compound & space group & functional & remark & energy of mixing from Mo and V in the Im-3m structure [meV/atom] \\
\hline
cubic VMo & No. 221 & HSE12 & doubtful: it includes the strain energy of another functional's geometry & -154.4 \\